Calculated properties

crystal & symmetry & system & functional & remark & result \\
\hline
ScCu3Ga2 & P63/mmc & neutral Ga self-interstitial (Ga_i), 36-atom cell, from the pure elements & PBEsol & - & ΔE_f 1.21 eV \\
BaMg2S3 & Immm & Te at the S position (Te_S) (6-fold site), 1 in 27 & BEEF-vdW & doubtful: it includes the strain energy of another functional's geometry & substitutional energy 1.53 eV \\
LiBaBO3 & P21/c & Na at the Li position (Na_Li), 1 in 4 & HSE06 & - & computed widest band gap in the vicinity of the Fermi level 6.028 eV; computed ε(lowest unoccupied) − ε(highest occupied) 6.028 eV \\
Rb2PoBr6 & Fm-3m & Te at the Po position (Te_Po), 1 in 4 & r²SCAN & - & lattice parameter a 10.94 Å; average bond length at the dopant site (6 nearest neighbors) 2.714 Å; per-atom volume change ΔV/V_0 -0.692 % \\